Computed values

formula & symmetry & system & theory & remark & result & observed \\
\hline
triclinic Ba$_{2}$In$_{2}$SnN$_{4}$ & P$\bar{1}$, triclinic & - & r²SCAN & the magnetic order is undecided & largest atomic moment 0.08 μB; magnetisation 0.01 T; size of the spin polarisation at Fermi level 4 % & - \\
TiVN2 & Pmmn & - & r²SCAN & - & bulk modulus 274 GPa & - \\
triclinic CsK$_{4}$BaMg$_{8}$Ga$_{8}$(NO)F$_{48}$·2H$_{2}$O & P1, triclinic & - & r²SCAN & - & volume 13.8 Å³ per atom & - \\
trigonal InAlSn & P3, trigonal & - & r²SCAN & - & density 5.38 g/cm³; cohesive energy 3.05 eV/atom; states at Fermi level 0.29 per eV per atom & - \\
monoclinic TiMoPt$_{2}$ & P2$_{1}$/m, monoclinic & - & r²SCAN & - & volume 15.4 Å³ per atom & - \\
tetragonal Co$_{10}$Ni$_{2}$Pd$_{4}$N$_{3}$ & I4/mmm, tetragonal & - & r²SCAN & - & density 9.28 g/cm³; energy above competing phases 41 meV/atom; cohesive energy 4.58 eV/atom; states at Fermi level 0.58 per eV per atom & - \\
MnSe & P63mc & - & the RPA on the spins' coupling (on r2SCAN+U's orbitals) & - & lead of parallel spins by the RPA -57 meV per magnetic atom; coupling across one anion by the RPA -7.2 meV & - \\
La3RuAs5 & Cmce & no spin & r2SCAN+rVV10 & - & calculated band gap 0.00 eV & - \\
tetragonal AgBS$_{2}$ & I$\bar{4}$2d, tetragonal & - & diffusion Monte Carlo on cohesion (with LDA's fixed nodes) & - & cohesive energy by diffusion Monte Carlo 4.00 eV per atom & - \\
rhombohedral YMgScZrO$_{6}$ & R3, rhombohedral & - & r²SCAN & - & volume 12.2 Å³ per atom & - \\
tetragonal Co$_{9}$Si$_{4}$B$_{2}$ & I$\bar{4}$2m, tetragonal & - & PBEsol+DMFT at 600 K with a fixed double counting & - & magnetic ions' share of the states at the poorer edge of the gap by DMFT, taken as 0 if there is no gap or a wide band sets it 0.00 %; mean lasting moment of the Co atoms by DMFT 0.24 μB & - \\
Pb5O4 & Pbcm & - & r2SCAN+rVV10 & - & energy of formation -1.11 eV per atom & - \\
tetragonal CrFeNi$_{2}$ & P4/mmm, tetragonal & - & r²SCAN & - & density 8.19 g/cm³; energy above competing phases 83 meV/atom; cohesive energy 4.37 eV/atom; states at Fermi level 0.48 per eV per atom & - \\
wurtzite-stannite copper cadmium germanium sulfide & Pmn2$_{1}$, orthorhombic & light: lamp, lifetime: 1, gap: HSE06, bands: semilocal & AMSET (on r2SCAN's bands) & - & mobility of electrons in the cell 506.0 cm²/(V s); mobility of holes in the cell 31.5 cm²/(V s) & - \\
KBaNb₂O₆(110) surface & Fm-3m & - & r²SCAN & - & surface energy 1.37 J/m² & - \\
Cs₂AgAlAs₂ & P4₂/m & - & HSE06 with spin-orbit coupling & - & excess of the least direct gap over the band gap by HSE06 with spin-orbit coupling 0.32 eV; narrowing of HSE06's band gap by spin-orbit coupling 0.01 eV & - \\
Cu3VO5 & P4/nmm & - & r2SCAN+U & - & energy of formation -1.24 eV per atom & - \\
HgCdS2 & I-42d & - & evGW0 from r2SCAN & - & least direct gap by evGW0 1.37 eV & - \\
Ca4O3 & Pm-3m & - & r²SCAN & - & volume 16.4 Å³ per atom & - \\
monoclinic Nb$_{7}$O$_{17}$ & C2/c, monoclinic & - & r²SCAN & the magnetic order is undecided & net moment 0.04 μB per atom & - \\
FeMoO3 & C2/m & - & r2SCANh & - & energy of formation -1.81 eV per atom & - \\
orthorhombic Mo$_{3}$PtP$_{5}$ & Pnma, orthorhombic & no spin & r2SCAN+rVV10 & - & energy of formation -0.38 eV per atom & - \\
Te2S6 & P21/c & - & r2SCAN+rVV10 & - & shear modulus 6 GPa; Young's modulus 14 GPa & - \\
orthorhombic lithium metaantimonate (011) surface & Pnna, orthorhombic & - & r²SCAN & - & surface energy 1.13 J/m² & - \\
monoclinic MgV$_{2}$Se$_{4}$ & C2/c, monoclinic & - & HSE06+D3 & - & volume 19.9 Å³ per atom & - \\
Y2Cu3 & Cmce & - & r²SCAN & - & bulk modulus 84 GPa & - \\
Ir2O3F & R-3m & - & r²SCAN & the magnetic order is undecided & net moment 0.07 μB per atom & - \\
L12 HfPt3 & Pm-3m & - & r²SCAN & - & energy of formation -1.15 eV per atom & HfPt3 (P63/mmc): formation enthalpy -513 kJ/mol (298 K) \\
tetragonal Ba$_{5}$Bi$_{2}$O$_{2}$ (112) surface & P4/mmm, tetragonal & - & r2SCAN+rVV10 & - & ionization potential 3.06 eV & - \\
CaCSbF & Pm & - & r²SCAN & - & energy of formation -1.79 eV per atom & - \\
cubic V$_{3}$Ni$_{2}$Si & Fd$\bar{3}$m, cubic & - & GGA-PBEsol & - & bulk modulus 207 GPa & - \\
trigonal Bi$_{2}$Sb & P$\bar{3}$m1, trigonal & - & r2SCAN+rVV10 & - & energy of formation 0.00 eV per atom & - \\